Task: estimate the HSE result for W_i in m-hafnium dioxide (net magnetization 0 μB (q = 0), 1 μB (q = -1)) (remark: the spin is unsure; a lower electronic state was found; the host also self-traps holes; such values missed their lab check).
Answer: emission width at 0 K (hole capture at charge -1) 0.39 eV

Q: What does HSE give for a nearest-neighbor C_Si–Cr_i pair in diamond cubic elemental silicon (Fd-3m, No. 227) (total spin moment of 5 μB in the +1 charge state and 4 μB in the 0 charge state, with a metastable structure in the 0 charge state) (remark: the pair isn't bound at some charges; a lower electronic state isn't ruled out; such values missed their lab check)?
A: The emission width at 0 K (hole capture at charge 0) is 0.13 eV.

Q: What does HSE give for Sc on Si's site next to a vacancy of C in 4H-SiC (P63mc) (on the hexagonal site of C and the quasi-cubic site of Si, net spin 0 μB at charge +1 and 1 μB at charge 0) (remark: such values missed their lab check)?
A: The emission width at 0 K (electron capture at charge +1) is 0.37 eV and the emission width at 0 K (hole capture at charge 0) is 0.39 eV.